Computed values

- Ge₂Ga₂O₅ (No. 164): GW (G₀W₀@PBE) calculated smallest direct gap 1.431 eV